Task: estimate the rev-vdW-DF2 result for the reaction AlH3(N(CH3)3)* → AlH2(N(CH3)3)* + H* on Al/Sc-terminated Al3Sc(111) precovered with 3.4 N(CH3)2 per nm² (1.16 nm² cell) (remark: the layer rearranges into a higher form than its reference, and a lower one may exist).
Answer: length of the breaking Al-H bond in the transition state 2.22 Å, rigid-slab imaginary frequency at the first-order saddle point, given as a positive number 449 cm-1, transition-state net Bader charge of the adsorbate -0.72 e and ZPE correction to the forward barrier -0.05 eV

Q: What does rev-vdW-DF2 give for the reaction AlH2(dmap)* → AlH(dmap)* + H* on Al/Cu-terminated θ-CuAl2(101) (dmap: 1-dimethylamino-2-propoxide) (remark: the path may not begin at the reactant's pose)?
A: The length of the breaking Al-H bond in the transition state is 1.86 Å, the rigid-slab imaginary frequency at the first-order saddle point, given as a positive number is 49 cm-1, the transition-state net Bader charge of the adsorbate is -0.05 e and the ZPE correction to the forward barrier is 0.00 eV.